First-principles data

With r²SCAN, we obtain for V$_{\mathrm{In}}$–Li$_{\mathrm{Zn}}$ in ZnGaInO$_4$ (P2/m, No. 10) (ordered cation arrangement, at the In site with 6 O nearest neighbours, mean distance 2.19 Å, net magnetization 2 μB in charge state 0 and 1 μB in charge state -1) (remark: the same atoms are lower as another defect; from an extrapolated curve; such barriers missed their lab check, and real ones can be far lower) a Marcus capture barrier (electron capture at charge 0) of 0.55 eV, a classical capture barrier from the configuration-coordinate curves (hole capture at charge -1) of 0.02 eV and a Marcus capture barrier (hole capture at charge -1) of 0.03 eV.